Simulation summary

* HfO2/nitrided SiO2 on Si(001), mean line of the regular O atoms inside the amorphous SiO2 on the channel's lower face in a stack: PBEsol on HSE06 geometries (remark: one small model of the interface) standard deviation over atoms of the initial-state O 1s shift 0.26 eV